Simulation summary

r²SCAN gives K2PdF3Cl [Amm2] a lattice constant a of 3.589 Å, a lattice constant b of 9.654 Å and a lattice constant c of 7.981 Å.

r²SCAN predicts that Se substituting for Cu in Cu2CdSiS4 [Pmn21] (1 in 8) has a lattice constant a of 7.747 Å, a lattice constant b of 6.480 Å, a lattice constant c of 6.292 Å and a change in volume per atom of 3.244 %.

r²SCAN gives C substituting for N in CaLa2SnN [P2/m] (1 in 6) a lattice constant a of 4.963 Å, a lattice constant b of 5.115 Å, a lattice constant c of 5.119 Å, a mean distance from the doped site to its 6 nearest neighbours of 2.539 Å and a change in volume per atom of 1.178 %.

r²SCAN predicts that S substituting for N (site 1 of 4) in Hf4ZrCN4 [I4mm] (1 in 20) has a lattice constant a of 3.241 Å, a lattice constant c of 23.01 Å, a mean distance from the doped site to its 6 nearest neighbours of 2.457 Å and a change in volume per atom of 1.913 %.

r²SCAN predicts that Ga_Ge (3-fold site) in monoclinic Co₂Hf₃Ge₄ [C2/m, #12] (1 in 16) (remark: doubtful: the cells may be in different spin or electronic states, so their differences needn't come from the stated change) has a lattice constant a of 9.909 Å, a lattice constant b of 4.041 Å, a lattice constant c of 7.634 Å, a mean distance from the doped site to its 3 nearest neighbours of 2.367 Å and a change in volume per atom of 0.537 %.

r²SCAN predicts that monoclinic Ga₂AlAs₂Sb [Pm, #6] has a lattice constant a of 7.140 Å, a lattice constant b of 4.122 Å and a lattice constant c of 10.10 Å.

r²SCAN gives monoclinic Hg₃Zn₂Se₅ [Cm, #8] a lattice constant a of 7.287 Å, a lattice constant b of 4.207 Å and a lattice constant c of 17.59 Å.

r²SCAN predicts that Ti2NbCo [P4/mmm] has a lattice constant a of 3.006 Å, a lattice constant c of 6.718 Å, a density of 6.771 g/cm³, a mean distance to the nearest neighbour of 2.645 Å and a shortest distance between two atoms of 2.576 Å.

r²SCAN predicts that orthorhombic Pt₄CoZn₃ [Fmmm, #69] has a lattice constant a of 5.639 Å, a lattice constant b of 5.642 Å, a lattice constant c of 14.12 Å, a density of 15.31 g/cm³, a mean distance to the nearest neighbour of 2.656 Å and a mean distance from Co to its 12 nearest neighbours of 2.708 Å.

r²SCAN predicts that orthorhombic SnSi₃C₂Ge₂ [Fmm2, #42] (remark: doubtful: the k-mesh, or the interpolation on it, may be too coarse) has a lattice constant a of 6.385 Å and a lattice constant b of 7.755 Å.

PBEsol gives Si substituting for Sb in Y6FeSb2 [P-62m] (1 in 6) a lattice constant a of 8.050 Å, a lattice constant c of 4.097 Å, a mean distance from the doped site to its 9 nearest neighbours of 3.103 Å and a change in volume per atom of -1.415 %.

HSE06 predicts that Se_S in tetragonal Al₂SiS [I4̄2d, #122] (6.25% Se) has a lattice constant a of 5.554 Å, a lattice constant c of 11.28 Å, a mean distance from the doped site to its 4 nearest neighbours of 2.514 Å and a change in volume per atom of 0.518 %.